When Ta2WSnSe8 (P3m1, No. 156) is calculated with optB88-vdW, the electronic density of states near the Fermi level (within about 0.4 eV) is 0.512 states/eV per atom.

We ran HISS+SOC on Cs2AgAuTiS4 (C222, No. 21) and found that its average volume per atom is 27.9 Å³/atom.

We ran HSE03 on MgZn5S2Se4 (Cm, No. 8) ([001] axis strained uniaxially by -0.5%) and found that its theoretical band gap is 2.55 eV.

When NiCu3Al2 (Cmmm, No. 65) is calculated with HSE06 hybrid DFT, the theoretical band gap is 0.00 eV.